We ran r2SCAN+rVV10 shifted to the HSE06 gap on Hg₂As₃Br (space group C2/c, No. 15) and found that its long-wavelength refractive index is 3.35, its high-frequency dielectric constant is 11.2, its index of refraction n for 589 nm light is 4.45, its long-wavelength birefringence is 0.240, its birefringence (λ = 589 nm) is 0.790 and its optical absorption edge at 1 μm⁻¹ (direct transitions only) is 1.85 eV.
When CdInICl2 (space group P21/m) is calculated with r2SCAN+rVV10 shifted to the HSE06 gap, the long-wavelength refractive index is 2.21, the high-frequency dielectric constant is 4.87, the index of refraction n for 589 nm light is 2.34, the long-wavelength birefringence is 0.075, the birefringence (λ = 589 nm) is 0.098 and the Abbe number is 11.
We ran r2SCAN shifted to the HSE06 gap on Ga₃O₃(PO₄) (space group R3m, No. 160) and found that its long-wavelength refractive index is 1.73, its high-frequency dielectric constant is 3.01, its index of refraction n for 589 nm light is 1.75, its long-wavelength birefringence is 0.008, its birefringence (λ = 589 nm) is 0.009 and its Abbe number is 61.
We ran r2SCAN+rVV10 shifted to the HSE06 gap on LaMnInSe₃ (space group Pnma, No. 62) and found that its long-wavelength refractive index is 2.92, its high-frequency dielectric constant is 8.54, its index of refraction n for 589 nm light is 3.55, its long-wavelength birefringence is 0.056, its birefringence (λ = 589 nm) is 0.262 and its optical absorption edge at 1 μm⁻¹ (direct transitions only) is 2.10 eV.
When PrCoIrO₆ (space group P312, No. 149) is calculated with r2SCAN+U shifted to the HSE06 gap, the long-wavelength refractive index is 2.60, the high-frequency dielectric constant is 6.75, the index of refraction n for 589 nm light is 3.17, the long-wavelength birefringence is 0.117, the birefringence (λ = 589 nm) is 0.319 and the optical absorption edge at 1 μm⁻¹ (direct transitions only) is 1.92 eV.
Measurements on Ge (Fd-3m) find an electronic permittivity of 15.9. Measurements on Ge (amorphous) find a refractive index of 4 (long-wavelength limit). When oP32-Ge is calculated with r2SCAN shifted to the HSE06 gap, the long-wavelength refractive index is 3.84, the high-frequency dielectric constant is 14.7, the index of refraction n for 589 nm light is 5.03, the long-wavelength birefringence is 0.102, the birefringence (λ = 589 nm) is 0.333 and the optical absorption edge at 1 μm⁻¹ (direct transitions only) is 1.45 eV.
We ran r2SCAN shifted to the HSE06 gap on Ca₂Ti₆O₁₁N₂ (space group Cm, No. 8) and found that its long-wavelength refractive index is 2.30, its high-frequency dielectric constant is 5.30, its index of refraction n for 589 nm light is 2.42, its long-wavelength birefringence is 0.241, its birefringence (λ = 589 nm) is 0.327 and its Abbe number is 13.
When Li₃RhH₄ (space group Cmcm, No. 63) is calculated with r2SCAN shifted to the HSE06 gap, the long-wavelength refractive index is 3.23, the high-frequency dielectric constant is 10.4, the long-wavelength birefringence is 2.459, the birefringence (λ = 589 nm) is 1.548, the optical absorption edge at 1 μm⁻¹ (direct transitions only) is 1.15 eV and the calculated absorption onset energy minus bandgap is 0.13 eV.
When Na₂CdBr₂Cl₂ (space group Cmmm, No. 65) is calculated with r2SCAN+rVV10 shifted to the HSE06 gap, the long-wavelength refractive index is 1.76, the high-frequency dielectric constant is 3.10, the index of refraction n for 589 nm light is 1.79, the long-wavelength birefringence is 0.036, the birefringence (λ = 589 nm) is 0.042 and the Abbe number is 33.
We ran r2SCAN+rVV10 shifted to the HSE06 gap on Cs2TeSe4 (space group C2/m) and found that its long-wavelength refractive index is 2.67, its high-frequency dielectric constant is 7.12, its index of refraction n for 589 nm light is 3.40, its long-wavelength birefringence is 0.555, its birefringence (λ = 589 nm) is 0.844 and its optical absorption edge at 1 μm⁻¹ (direct transitions only) is 1.90 eV.
We ran r2SCAN+rVV10 shifted to the HSE06 gap on Cs2Li2P2Se6 (space group C2/m) and found that its long-wavelength refractive index is 2.16, its high-frequency dielectric constant is 4.66, its index of refraction n for 589 nm light is 2.28, its long-wavelength birefringence is 0.181, its birefringence (λ = 589 nm) is 0.224 and its optical absorption edge at 1 μm⁻¹ (direct transitions only) is 2.95 eV.
We ran r2SCAN+U+rVV10 shifted to the HSE06 gap on KTl₂MnCl₆ (space group P-1, No. 2) and found that its long-wavelength refractive index is 1.94, its high-frequency dielectric constant is 3.76, its index of refraction n for 589 nm light is 2.08, its long-wavelength birefringence is 0.154, its birefringence (λ = 589 nm) is 0.524 and its optical absorption edge at 1 μm⁻¹ (direct transitions only) is 1.91 eV.
We ran r2SCAN+rVV10 shifted to the HSE06 gap on C14H21NO3Si (space group P-1) and found that its long-wavelength refractive index is 1.70, its high-frequency dielectric constant is 2.88, its index of refraction n for 589 nm light is 1.75, its long-wavelength birefringence is 0.252, its birefringence (λ = 589 nm) is 0.313 and its Abbe number is 18.
We ran r2SCAN+rVV10 shifted to the HSE06 gap on C6H10MnN8O (space group P-1) and found that its long-wavelength refractive index is 1.82, its high-frequency dielectric constant is 3.30, its index of refraction n for 589 nm light is 1.88, its long-wavelength birefringence is 0.329, its birefringence (λ = 589 nm) is 0.367 and its optical absorption edge at 1 μm⁻¹ (direct transitions only) is 2.66 eV.
We ran r2SCAN shifted to the HSE06 gap on Cd₄SeF₆ (space group R-3m, No. 166) and found that its long-wavelength refractive index is 2.04, its high-frequency dielectric constant is 4.16, its index of refraction n for 589 nm light is 2.04, its long-wavelength birefringence is 0.195, its birefringence (λ = 589 nm) is 0.115 and its optical absorption edge at 1 μm⁻¹ (direct transitions only) is 1.31 eV.
When TlBaO₂Br (space group Cmcm, No. 63) is calculated with r2SCAN shifted to the HSE06 gap, the long-wavelength refractive index is 2.02, the high-frequency dielectric constant is 4.07, the index of refraction n for 589 nm light is 2.07, the long-wavelength birefringence is 0.215, the birefringence (λ = 589 nm) is 0.234 and the Abbe number is 26.